DFT results

Ru$_3$Ir [Cmmm]
functional: DFT (PBEsol)
D(E) averaged from about 0.2 eV below to about 0.2 eV above E$_F$: 0.916 states/eV per atom
mean Fermi speed: 6.591 10⁵ m/s
ħω_p (directional average): 9.738 eV
bulk resistivity × MFP, directional mean: 4.126 10⁻¹⁶ Ω m²

LaO2 [P-1]
functional: r2SCAN+SOC
D(E) averaged from about 0.2 eV below to about 0.2 eV above E$_F$: 0.768 states/eV per atom

Ru2Ir [P63/mmc]
functional: r2SCAN meta-GGA
D(E) averaged from about 0.2 eV below to about 0.2 eV above E$_F$: 0.787 states/eV per atom
ħω_p (directional average): 8.275 eV
intraband plasma energy for polarisation parallel to the basal plane: 8.346 eV
unscreened plasma frequency along c: 8.130 eV
bulk resistivity × MFP, directional mean: 5.013 10⁻¹⁶ Ω m²
(ρλ)_ab: 5.069 10⁻¹⁶ Ω m²

Al$_3$PtTa$_2$ [P3m1]
functional: r2SCAN+SOC
D(E) averaged from about 0.2 eV below to about 0.2 eV above E$_F$: 0.699 states/eV per atom

Li2Hg2PSb [R3m]
functional: HSE06 hybrid DFT
D(E) averaged from about 0.2 eV below to about 0.2 eV above E$_F$: 0.035 states/eV per atom

Sc$_6$O [P$\bar{3}$1m]
functional: DFT (PBEsol)
D(E) averaged from about 0.2 eV below to about 0.2 eV above E$_F$: 1.467 states/eV per atom
Hill-averaged shear modulus G$_H$: 42.21 GPa
VRH Young's modulus: 105.9 GPa
elastic stiffness c11: 131.7 GPa
elastic stiffness c12: 48.51 GPa
elastic stiffness c13: 37.90 GPa

CoNiZnSn [I-4m2], on the lattice of CoNiZnGe
functional: HSE06 hybrid DFT
D(E) averaged from about 0.2 eV below to about 0.2 eV above E$_F$: 0.173 states/eV per atom
spin polarization near the Fermi level: 14.42 %
highest spin magnetic moment among all atomic sites: 1.463 μB

Mo$_3$Ti [Immm]
functional: DFT (PBEsol)
D(E) averaged from about 0.2 eV below to about 0.2 eV above E$_F$: 0.652 states/eV per atom
mean Fermi speed: 5.154 10⁵ m/s